We ran LDA on the (100) surface of Pb4S2SeTe (C2/m) (14.0 Å film) (remark: doubtful: it includes the strain energy of another functional's geometry) and found that its surface energy per unit area is 0.70 J/m².
We ran SevenNet-0 (machine-learned potential) on the (100) surface of AuNbHf (#129) (t_film = 3.4 Å) and found that its surface energy per unit area is 1.81 J/m².
We ran PBEsol on the (11-20) surface of Al2GaNi4Y (#166) (t_film = 8.0 Å) and found that its surface energy per unit area is 1.75 J/m².
We ran HSE06 on the (110) surface of YbB6 (#221) (t_film = 11.6 Å) (remark: doubtful: it includes the strain energy of another functional's geometry) and found that its surface energy per unit area is 3.36 J/m².